Computed values

compound, symmetry, case, method, remark, result
VTa3Se8, -, nanosheet, r2SCAN, doubtful: it includes the strain energy of another functional's geometry, formation energy -0.85 eV/atom
PdTe2, P-3m1, -, LDA+SOC, -, density of states within about 0.2 eV of the Fermi level 0.497 states/eV per atom; mean Fermi velocity 6.273 10⁵ m/s